Simulation summary

Crystal & Space group & Case & Theory & Remark & Result \\
\hline
hexagonal Sc$_6$PtAl$_2$ & P-62m & - & GGA-PBEsol & - & V/N 21 Å^3/atom \\
hexagonal ordered Mo$_{0.75}$W$_{0.25}$N & P-6m2 & +1.6% uniaxial strain parallel to [11-20] & HSE & - & calculated electronic band gap 0.0 eV \\
monoclinic Ba$_3$In$_2$As$_3$P & C2 & at 1 GPa & HSE & without LO-TO splitting & highest optical phonon frequency at Γ 308 cm-1 \\
trigonal ordered Ge$_{0.125}$Si$_{0.875}$ & P3m1 & - & GGA-PBEsol & - & minimum optical phonon frequency ω$_{min}$ at the Γ point (imaginary modes negative) 70.96 cm-1; average lattice thermal conductivity at 300 K 56.82 W/(m K); κ$_{ph}$(300 K) perpendicular to the c axis 67.74 W/(m K); c-axis phonon thermal conductivity κ$_{ph}$ at T = 300 K 34.98 W/(m K); average lattice thermal conductivity of the isotopically pure crystal at 300 K 62.17 W/(m K) \\
trigonal RbPtO$_6$I & P312 & lattice fixed to that of KPtO$_6$I & r²SCAN & - & static dielectric constant κ 7 \\
tetragonal K$_2$InGaS$_4$ & I-4 & - & r²SCAN & - & heat of formation -1.2 eV atom⁻¹ \\
tetragonal In$_2$Al$_2$SbAs$_3$ & P-4m2 & - & GGA-PBEsol & - & calculated lowest direct band-gap energy E$_{dir}$ 0.282 eV \\
BaAlGaB2O7 & R3 & +1.2% uniaxial strain along [11-20] & r²SCAN & - & V/N 15 Å^3/atom \\